DFT results

amorphous SiO2 with 4.1 OH per nm², RuO4 adsorbed on a full inhibitor layer of 1,3-dimethylimidazol-2-ylidene (bound by IMe + H* → C5H9N2*; 0.7 per nm²), 1.45 nm² cell, gas at 10 Pa
functional: transition-state theory on optB88-vdW//r²SCAN+rVV10
remark: not checked against measurements; one patch of a glass that a learned potential made; the slab has a lower form; with estimated vibrations
log10 of the equilibrium site occupancy (fraction of sites) by the intact molecule at 250 °C, neglecting reactions: -5.8